Ag2Se (P212121), S substituting for Se, 1 in 8; GGA-PBEsol; substitution energy E_sub 0.06 eV
CoNiGe2Si2 (R3m, #160), Al-for-Co substitution (Al_Co), 1 of 4 replaced; GGA-PBE (remark: doubtful: it includes the strain energy of another functional's geometry); substitution energy E_sub 2.08 eV